Formula; Space group; Case; Theory; Remark; Result
NaNiO6I(11-20); P312; 9.9 Å thick film; DFT (PBEsol); -; γ_surf 1.20 J m-2
GeSi3C; R-3m; neutral Si antisite on the C site, 40 atoms per supercell; MS0; -; electronic DOS in a window of about ±0.4 eV centered on the Fermi energy 0.038 states/eV per atom
Ba2UMnO6; Fm-3m; neutral Mn vacancy, 40-site supercell, all Δμ = 0 relative to the elemental phases; DFT (PBEsol); doubtful; E_form 1.04 eV
Cu2HgSiS3Se; Cm; (010) surface, 11.6 Å film; r2SCAN+D3(BJ); -; CBM depth below vacuum 4.72 eV
Zr6Ga2Al; -; (10-10) film, about 13 Å thick (on the ordered crystal's own axes), with In for the outermost Ga; HSE06 hybrid DFT; -; calculated energy gap 0.00 eV
Sr2AgGe2; C2/m; neutral C in an interstitial position, 30 atoms per supercell; HSEsol; -; electronic DOS in a window of about ±0.4 eV centered on the Fermi energy 0.264 states/eV per atom
TiNb; -; (110) film, about 14 Å thick, with Zn for the outermost Nb; DFT (PBEsol); -; electronic DOS in a window of about ±0.2 eV centered on the Fermi energy 1.548 states/eV per atom
Ca2AgAl7; P4mm; -; DFT-LDA; -; electronic DOS in a window of about ±0.4 eV centered on the Fermi energy 0.269 states/eV per atom